Computed values

## gaseous RhFCl⁺, cation of: chlorofluororhodium
ωB97M-V//ωB97X-D3(BJ) results
remark: a ground state's spin is unsure
ground-state spin multiplicity: 3

## amorphous In-Ga-Zn oxide (In:Ga:Zn = 3:1:2), O atom (bonded to 1 In and 3 Zn; 3.06 Å from the defect) at an O vacancy (charge 0; the missing O was bonded to 2 In, 1 Ga and 1 Zn; nearest metals Ga at 1.5 Å, In at 1.9 Å, Zn at 2.0 Å, In at 2.6 Å and Ga at 3.0 Å)
LAK on r2SCAN geometries results
remark: such values missed their lab check; a learned potential made the glass
quadrupole coupling C_Q of ¹⁷O: -2.83 MHz

## gaseous CH2Cl2, name: dichloromethane
ωB97M-V//ωB97X-D3(BJ) results
Cl 3p share of the orbital emptied by vertical ionization: 83 %
H 1s share of the orbital emptied by vertical ionization: 11 %
C 2p share of the orbital emptied by vertical ionization: 4 %
root-mean-square radius of the orbital emptied by vertical ionization: 1.8 Å

## dissociation of adsorbed SiFI₂ into adsorbed SiI₂ and F on the Ni/Si-terminated NiSi(111) surface
harmonic transition-state theory on optB88-vdW//rev-vdW-DF2 results
remark: the same calculation in rev-vdW-DF2 missed its lab check on barriers; the surface itself rearranges; a bond is so stretched that an adsorbate may be little more than its pieces; no saddle was found on the path
log10 of the backward rate constant in s⁻¹ (300 °C, per site at unit coverages): 4.2